Computed values

| Formula | Space group | System | Method | Calculated lowest direct bandgap [eV] |
|---|---|---|---|---|
| monoclinic ordered Sn0.25Ge0.5Si0.25O2 | C2/m, #12 | (001) plane strained biaxially by +1.5% | LDA | 1.924 |
| tetragonal GeWO5 | I4mm, #107 | same cell size and shape as SnWO5 | rSCAN | 1.445 |
| cubic pyrochlore lead pyrotantalate | - | - | GGA-PBE | 1.678 |
| orthorhombic ScPb2TaO6 | Pmm2, #25 | uniaxially strained by +2% along [001] | GW (G0W0@PBEsol) | 3.490 |